[r²SCAN] Ti3AlO [Pm-3m]: average Bader volume per Ti atom = 12.3 Å3, average Bader volume per Al atom = 22.9 Å3, average Bader volume per O atom = 9.5 Å3
[r²SCAN] MnRuIr4 [Pmmm]: shortest Ir–Ir bond length = 2.66 Å, minimum manganese–iridium bond distance d_min = 2.68 Å, minimum ruthenium–iridium bond distance d_min = 2.69 Å